First-principles data

a-InGaZnO4 (cooling rate 3 K/ps), O atom (bonded to 1 In, 2 Ga and 1 Zn; 2.80 Å from the defect) at an O vacancy (charge 0; the missing O was bonded to 3 In; nearest metals In at 1.7 Å, In at 2.1 Å, In at 2.4 Å, Ga at 2.9 Å and Ga at 3.5 Å) / r2SCAN (remark: such values missed their lab check; a learned potential made the glass) / ¹⁷O QCC (C_Q): 5.55 MHz / electric field gradient asymmetry parameter: 0.50